* α-KMo2O13P3: r2SCAN+U shifted to the HSE06 gap direct-transition absorption onset at α = 1 × 10⁴ cm⁻¹ 3.54 eV, calculated absorption onset energy minus bandgap 0.49 eV, direct-transition absorption onset at α = 10 × 10⁴ cm⁻¹ 5.09 eV, optical absorption coefficient for vertical transitions at a wavelength of 589 nm 0.00 per μm, ideal PCE at 0.5 μm absorber thickness (direct transitions only) 1.0 %
* RuCoF6 (space group No. 1): HSE06 calculated minimum direct energy gap 2.49 eV